Computed values

According to r2SCAN+rVV10, C₂₈H₂₈CoN₂O₁₂ (P-1) has a Pugh ratio (K/G) of 2.05, a speed of sound (longitudinal) of 4.79 km s⁻¹, a shear sound velocity of 2.60 km s⁻¹, an average sound velocity of 2.90 km s⁻¹, a TD of 423 K and a minimum phonon thermal conductivity of 1.3 W/m-K.
According to r2SCAN+rVV10, niobium diselenide (P6₃/mmc) has an incompressibility of 44 GPa.
At the r2SCAN+rVV10 level, NaPdPSe4 (I4/mcm) shows a DOS effective mass md* of the conduction band of 1.1 m_e, a conduction band effective density of states Nc at 300 K of 2.7e+19 per cm³, an energy separation to the next conduction band of 0.50 eV, an effective mass of holes of 1.1 m_e, an effective hole mass for density of states calculations of 1.1 m_e and a Nv at 300 K of 2.9e+19 per cm³.
According to DFT (r2SCAN), V6PtSb (Pm-3) has a magnitude of e²qQ/h at the Sb site of 12.6 MHz and a frequency of the uppermost Sb NQR line of 3.78 MHz.
At the r2SCAN with spin–orbit coupling level, Co₃SnB (Pm-3m) shows a spin-only saturation magnetization μ₀M_s of 0.53 T.
According to r2SCAN+rVV10, C₁₆H₁₅NO₂ (P-1) has a shear modulus of elasticity of 4.3 GPa, an elastic modulus of 11.4 GPa, a Poisson's coefficient ν of 0.31, a density ρ of 1.34 g/cc, a B of 10.0 GPa and a universal anisotropy index (5G_V/GR + KV/KR − 6) of 3.1.
At the r2SCAN+rVV10 level, BaSrPdIn (R3m) shows an imaginary part of the interband dielectric function at 0.5 eV of 39, an imaginary part of the interband dielectric function at 0.75 eV of 31, an imaginary part of the interband dielectric function at 1 eV of 31, an imaginary part of the interband dielectric function at 1.25 eV of 20, an imaginary part of the interband dielectric function at 1.5 eV of 16 and an imaginary part of the interband dielectric function at 2 eV of 7.1.
At the DFT (r2SCAN) level, YSc₄Al₅ (P4/mmm) shows a mean net atomic charge of Y from Bader analysis of 1.29 e, a mean net atomic charge of Sc from Bader analysis of 1.28 e and a mean net atomic charge of Al from Bader analysis of -1.29 e.
According to hybrid DFT (HSE06), Mn₂ScO₄ (Imma) has a maximum magnitude of the atomic-sphere moment μ(Mn) of 4.01 μB.
According to r2SCAN+rVV10, C₁₂H₈F₂N₂ (P2₁/c) has a shear modulus of elasticity of 4.9 GPa, an elastic modulus of 13.0 GPa, a Poisson's coefficient ν of 0.34, a density ρ of 1.58 g/cc, a B of 12.6 GPa and a universal anisotropy index (5G_V/GR + KV/KR − 6) of 5.9.
According to hybrid DFT (HSE06), Ag₃VCl₂F₆ (C2/m) has a computed energy gap of 1.26 eV.
According to DFT (r2SCAN), Pb(N₃)Cl (P2₁/m) has an incompressibility of 46 GPa.